Calculated properties

Task: estimate the HSE06 ΔSCF on r2SCAN geometries result for an O atom (of a hydroxyl; neighbours Zn at 1.90 Å (which has 4 O), In at 2.14 Å (5 O); H at 0.972 Å; 0.97 Å from the defect) at interstitial H (charge +1; as a hydroxyl; nearest metals Zn at 2.5 Å, In at 2.7 Å, Zn at 3.0 Å, Zn at 3.1 Å and Ga at 3.4 Å) in amorphous InGaZnO4 with a low mass density of 5.24 g cm⁻³ (remark: a learned potential made the glass; includes a lasting rearrangement of the glass; without the cell's charged background, about 0.2 eV higher per unit of positive charge).
Answer: O 1s chemical shift in binding energy, referenced to the average of all O sites in the defect-free film 0.95 eV

Q: What does PBEsol give for wurtzite GaN alloyed with Be and Ge at 16.7% and 16.7% of the cation sites, respectively (zero external stress, random alloy modelled by one Ga32Be8Ge8N48 SQS, no domain walls) (remark: the same calculation in r2SCAN+rVV10 missed its lab check)?
A: The piezoelectric strain constant d33 is 2.1 pm/V, the piezoelectric strain constant d31 is -1.1 pm/V, the piezoelectric strain constant d15 is -2.3 pm/V and the effective piezoelectric coefficient d33,f of a clamped film along c is 1.59 pm/V.

Q: What does DD-RSH-CAM give for a ruthenium substitutional on cerium in ceria (CeO2) (remark: not converged with the cell's size; less sure for a partly filled d or f shell; r2SCAN misplaces the host's 4f levels; a charge may not be stable)?
A: The transition level ε(2−/3−) measured from the VBM is 3.69 eV and the transition level ε(2−/3−) measured down from the CBM is 1.45 eV.

Task: estimate the LAK on r2SCAN geometries result for an O atom (bonded to 1 In and 3 Zn; to 2 In and 2 Zn without the defect; 3.61 Å from the defect) at an O vacancy (charge +2; the missing O was bonded to 1 In and 3 Zn; nearest metals Zn at 1.9 Å, Zn at 2.4 Å, Zn at 2.4 Å, In at 2.6 Å and Zn at 3.1 Å) in amorphous In-Ga-Zn oxide (In:Ga:Zn = 2:1:2) (remark: such values missed their lab check; a learned potential made the glass).
Answer: ¹⁷O C_Q 3.08 MHz

Task: estimate the r2SCAN+rVV10 with HSE06 band edges + a polaron self-interaction correction result for a gadolinium substitutional on zinc in ZnTe [F-43m, cubic] (remark: spin-orbit coupling matters here, and is left out; a charge may not be stable; this method missed its lab check; 4f levels left out).
Answer: transition level ε(+/0) measured from the VBM 1.79 eV and transition level ε(+/0) measured down from the CBM 0.53 eV

Task: estimate the optB86b-vdW on r2SCAN geometries result for gold diffusion via vacancies in Nb4N3 [I4/mmm, tetragonal] (substitutional on the Nb site, paired with V_Nb) (remark: not checked against measurements; a lower resting form in this method isn't counted).
Answer: E_b(solute–vacancy), with E_b > 0 for attraction 0.73 eV

Q: What does HSE06 ΔSCF on r2SCAN geometries give for an O atom (neighbours Ga at 1.82 Å (which has 4 O), Ga at 1.90 Å (4 O), Zn at 2.03 Å (4 O)) in amorphous Ga-Zn oxide (Ga:Zn = 5:1) (defect-free, quenched sample 4) (remark: not checked against measurements; a learned potential made the glass)?
A: The O 1s chemical shift in binding energy, referenced to the average of all O sites in the defect-free film is 0.01 eV.

Task: estimate the TASK result for an N dangling bond (backed by three Ga) with added F near the interface of SiO2 on the polar faces of GaN (1.1 Å into the GaN from interface 2, the N face, (000-1), of GaN against SiO2) (remark: one site in one model; shallow levels aren't counted; a lower structure may be missing; the passivant doesn't stay bonded at the defect; the defect moves or rebonds away from this site; the carrier is trapped on other atoms nearby).
Answer: thermodynamically stable charge state for E_F at the GaN valence band maximum 1 e and charge state with the lowest formation energy for E_F at the CBM of GaN -2 e

Task: estimate the rev-vdW-DF2 result for subsurface interstitial B under the ferromagnetic Ni(111) surface (2.1 B atoms/nm², most stable site 2.15 to 4.3 Å deep) (remark: this method missed its lab check on pure metals).
Answer: energy change on absorbing one boron atom from BH3 gas, leaving 3/2 H2 in the gas phase (negative if energy is released) -0.82 eV and energy referenced to boron adsorbed on the surface -0.24 eV

Q: What does RPBE//r2SCAN+rVV10 give for the etch step (*N)2(*NH)Si(NH2) + HF(g) + H2O(g) → (*N)2SiF(NH2)···*NH2 + H2O(g) (HF adding across the Si-N back bond (to *NH), with H2O as the proton's relay) on amorphous Si3N4 surface terminated with 4.3 NH2 and 4.3 NH per nm² (Si site (starting bonds N 1.71, N 1.71, N 1.81, N 1.85 Å), cell area 1.16 nm²) (remark: not checked against measurements; its edge-sharing tetrahedra may be unusually reactive; one patch of a glass that a learned potential made; one site of one small amorphous model; other bonds change too; the surface is metastable, as it has a lower form)?
A: The E(separated products) − E(separated reactants) is -2.54 eV.

Q: What does DD-PBE0 on HSE06 geometries give for a complex of a sulfur substitutional on oxygen and a nitrogen substitutional on oxygen in α-quartz SiO2 (charge 0, spin 1/2, about C1 symmetry, nucleus: O with 2 Si at 1.61 to 1.62 Å, 3.12 Å from the atom with the most spin)?
A: The Fermi contact hyperfine coupling a_iso of ¹⁷O is -3.13 MHz, the anisotropic part b of the ¹⁷O hyperfine interaction (A∥ = a_iso + 2b) is -1.12 MHz, the ¹⁷O quadrupolar coupling constant C_Q is -5.56 MHz and the net spin within the atom's Voronoi cell is 0.007 electrons.

Q: What does BEEF-vdW + harmonic transition-state theory on rescaled rev-vdW-DF2 geometries and vibrations give for inward diffusion of C at the Mo(100) surface (1.3 C atoms/nm², from its most stable site on the surface to that up to 2.15 Å deep) (remark: the same calculation in rev-vdW-DF2 missed its lab check)?
A: The log₁₀[k(200 °C)/s⁻¹] is -28.1, the log₁₀[k(300 °C)/s⁻¹] is -20.9 and the log₁₀[k(400 °C)/s⁻¹] is -15.9.

Q: What does optB88-vdW//rev-vdW-DF2 give for the decomposition of surface-bound NHN to surface-bound N2 and hydrogen adatom on Ir(100) (remark: not checked against measurements)?
A: The energy change of the surface reaction, each species adsorbed on its own is -0.48 eV.

Q: What does PBEsol give for the band of the symmetric Si-C stretch of CH3 bonded to Si (one mode per cell) at the reacting site after the step SiMe3(NMe2) → SiMe3* + NMe2* on InAs(110) (bare) (slab model with a cell area of 1.6 nm²) (remark: the product may have lower forms)?
A: The harmonic frequency is 611 1/cm.

Task: estimate the r2SCAN+rVV10 result for a SrTiO3/CaTiO3 superlattice (perovskite structure, (001) orientation) (alternating layers 1 and 3 cation planes thick, mechanically free) (remark: not checked against measurements).
Answer: energy measured from the phase-separated perovskites 0.25 SrTiO3 + 0.75 CaTiO3 40.8 meV per formula unit

Task: estimate the r2SCAN molecular dynamics result for a lattice Te atom given an initial recoil energy in Sb2Te3 (tetradymite structure, 6 bonded Sb neighbours, 140-atom simulation cell, 0 K, lattice from r2SCAN+rVV10, PKA velocity along [-0.35 1 -0.65 0.03], misaligned 36° from the nearest bond direction, straight-line closest approach 0.9 Å to the Te atom 4.2 Å downstream).
Answer: max. PKA displacement (E_PKA = 6.91 eV) 1.75 Å, max. PKA displacement (E_PKA = 9.95 eV) 2.14 Å, max. PKA displacement (E_PKA = 10.9 eV) 2.24 Å and max. PKA displacement (E_PKA = 11.9 eV) 2.32 Å

Task: estimate the HISS result for Zn on Si's site next to interstitial Cr in diamond cubic Si [Fd-3m] (net spin 3 μB at charge +1 and 4 μB at charge 0) (remark: such values missed their lab check).
Answer: vertical photoluminescence energy for electron capture at charge +1 0.81 eV, vertical defect-to-conduction-band transition energy, initial charge 0 1.05 eV, vertical emission energy for radiative hole capture at charge state 0 0.37 eV and vertical valence-band-to-defect transition energy, initial charge +1 0.61 eV

Task: estimate the r2SCAN result for an extra H atom in amorphous Cu60Zr40 (in one cell, at the most stable site, with nearby atoms Zr 2.03, Zr 2.05, Zr 2.10, Zr 2.10 Å away) (remark: a learned potential made the glass).
Answer: q_Bader(H) -0.73 e, estimated hydrogen partial volume v_H 1.9 Å^3, Δμ_cell from adding H -0.31 μB and displacement of the most displaced host atom (Zr) 0.08 Å

Task: estimate the r2SCAN+rVV10 on rescaled rev-vdW-DF2 geometries result for subsurface interstitial B under the Ru(10-10) surface (1.4 B atoms/nm², most stable site 2.15 to 4.3 Å deep) (remark: the same calculation in rev-vdW-DF2 missed its lab check on pure metals).
Answer: energy change on absorbing one boron atom from BH3 gas, leaving 3/2 H2 in the gas phase (negative if energy is released) 0.02 eV and energy referenced to boron adsorbed on the surface 1.43 eV

Task: estimate the r2SCAN-D4/SMD//B3LYP-D4 with no outer waters and a literature proton hydration energy result for the aqueous [CuF2(H2O)4]⁺/[CuF2(H2O)4] redox couple (remark: the same calculation in ωB97M-V/SMD missed its lab check; the method's mean absolute error on like measurements is 0.26 V).
Answer: E⁰ vs. standard hydrogen electrode 1.93 V

Q: What does r2SCAN give for an O atom (bonded to 1 In and 3 Zn; 3.08 Å from the defect) at an O vacancy holding one H (charge +1; as H on metal; the missing O was bonded to 1 In and 3 Zn; nearest metals Zn at 2.0 Å, Zn at 2.1 Å, In at 2.4 Å, Zn at 2.8 Å and Zn at 3.4 Å) in amorphous In-Zn oxide (In:Zn = 1:3) (remark: such values missed their lab check; a learned potential made the glass)?
A: The ¹⁷O C_Q is 3.03 MHz and the EFG asymmetry parameter η is 0.54.

Task: estimate the LAK on r2SCAN geometries result for a Zn atom (bonded to 3 O and 1 H; to 4 O without the defect; 1.67 Å from the defect) at an O vacancy holding one H (charge +1; as H on metal; the missing O was bonded to 5 Zn; nearest metals Zn at 1.9 Å, Zn at 2.0 Å, Zn at 2.1 Å, Zn at 2.4 Å and Zn at 2.5 Å) in amorphous ternary oxide containing indium and zinc in a mole ratio of 1 to 2 (remark: such values missed their lab check; a learned potential made the glass).
Answer: zinc-67 quadrupolar coupling C_Q -14.5 MHz

Task: estimate the TASK result for V_As near the interface of coherently strained In0.5Al0.5As on In0.5Ga0.5As(001) (d_int = 2.2 Å in In0.5Al0.5As (interface #1), 1NN shell: 2 Al, 2 In) (remark: one site in one model; the same calculation in HSE06 missed its lab check).
Answer: effective U for charge state +2 -0.52 eV, effective U for charge state +1 1.60 eV and effective U for charge state 0 -0.24 eV

Task: estimate the RPBE//rev-vdW-DF2 result for NH3(a) + I(a) → NH2(a) + HI(a) on NiAl(100) (Al-terminated) (remark: no saddle, and the path may rise further).
Answer: activation energy along the proposed path, from separately adsorbed reactants 2.00 eV

Q: What does PBEsol on r2SCAN+rVV10 geometries give for a freestanding (0001)-oriented α-Al2O3 (corundum structure, R-3c) film 7 cation layers thick (indexed on a 4.8 × 4.8 × 13.0 Å cell, 2×2 supercell, clean, 1 Ga substituting for Al per 78 Å² cell in the outermost cation layer) (remark: the same calculation in r2SCAN+rVV10 missed its lab check)?
A: The segregation energy per Ga atom from the film center, negative if favored is -0.648 eV per Ga.

Q: What does LAK on r2SCAN geometries give for an O atom (bonded to 1 In, 1 Ga and 2 Zn; 3.54 Å from the defect) at an O vacancy (charge 0; the missing O was bonded to 3 In and 1 Ga; nearest metals In at 1.5 Å, Ga at 1.8 Å, In at 2.3 Å, In at 2.4 Å and Zn at 3.0 Å) in amorphous In-Ga-Zn oxide (In:Ga:Zn = 3:1:2) (remark: such values missed their lab check; a learned potential made the glass; it may ionize in a larger cell)?
A: The ¹⁷O C_Q is -2.10 MHz.

Task: estimate the DD-PBE0 on HSE06 geometries result for a complex of a nitrogen interstitial and a niobium substitutional on hafnium in monoclinic HfO2 [P2_1/c, monoclinic] (charge +1, spin 1/2, about C1 symmetry, nucleus: Hf with 6 O at 2.03 to 2.24 Å and 1 N at 2.21 Å, 2.21 Å from the atom with the most spin) (remark: hardly checked against measurements for such a metal; this charge is never the stable one; the isotropic part lacks core polarization).
Answer: Hf-177 isotropic HFCC 7.75 MHz and ¹⁷⁷Hf dipolar HFC A_dip (A∥ = A_iso + 2A_dip) 1.45 MHz

Q: What does B3LYP-D4/C-PCM give for the intermediate in the aqueous cleavage of the In-N bond of InCl2(H2O)-NHIn(OH)2(H2O) (a cluster model of InN) by HF with H3O⁺ (3 further explicit waters, etchant at 1 mol/L, its parts already together, a path on which the metal first binds the new group; at this point: with the bond whole and a new group other than water on the metal)?
A: The In–N distance to the leaving group is 2.162 Å, the length of the new In-F bond is 2.085 Å and the new bond–leaving group bond angle is 111 °.

Q: What does r2SCAN+rVV10 give for the reaction Hf-O + H2 → Hf-H + H-O of one molecule with one Hf-O bond in a-La2Hf2O7 (minimum from a search over such bonds) (remark: this method missed its lab check on reaction energies; a learned potential made the glass; the search is unsure in glasses with a metal; the energy may include a settling of the glass)?
A: The reaction energy relative to the gas-phase molecule and the pristine glass (negative = exothermic) is -0.02 eV.

Q: What does r2SCAN+rVV10 give for a shorted capacitor of polar (Pca21) HfO2 (001) between Mo(110) electrodes (8 cation planes thick, bcc Mo strained to fit the film, abrupt single-domain model, polarization counted from cubic fluorite, with 1 O removed for each outermost cation at its top interface, at the bottom electrode) (remark: this method missed its lab check; includes any change in the interface's bonding)?
A: The electron barrier change ΔΦ_n upon polarization switching (away from the electrode minus toward it) is -0.68 eV and the effective electrode screening length (λ_eff) is -0.058 Å.

Task: estimate the r2SCAN+rVV10 result for a free-standing (101) slab of tetragonal (P42/nmc) ZrO2 with 6 cation layers (indices based on a 3.6 × 3.6 × 5.2 Å cell, adsorbate-free, 1 Sn on the Zr sublattice per 45 Å² cell, dopants in the innermost layers) (remark: not checked against measurements).
Answer: solution energy (taking up rutile SnO2 and giving off monoclinic ZrO2) 0.444 eV per Sn and absolute change in vacuum-level offset upon doping 0.02 eV

Task: estimate the r2SCAN ΔSCF on r2SCAN+rVV10 geometries result for a surface Zn atom (bonded to 3 O, and to N of the adsorbate; 1.1 Å below the adsorbate-free surface's top heavy atom) beside the adsorbed product of the step O-Sn(NMe2)3* + H2O → O-Sn(NMe2)2(OH)* + HNMe2 (earlier: Sn(NMe2)4 binds at O-H and loses NMe2 as HNMe2) on hydroxylated wz-ZnO(0001) (5.6 μ-OH nm⁻²) (surface coverage 0.92 nm⁻²) (remark: its lab check passed, but had no case like this; the slab has an unscreened polarization field; the product may have lower forms).
Answer: Zn 2p3/2 final-state shift vs. the substrate line 0.02 eV